Computed values

We ran r²SCAN+SOC on a (11$\bar{2}$0)-oriented ordered Ca$_2$AgIn$_{0.5}$Ga$_{0.5}$ surface in R$\bar{3}$m (5.2 Å thick film) (remark: doubtful: it includes the strain energy of another functional's geometry) and found that its γ$_{surf}$ is 0.66 J/m2.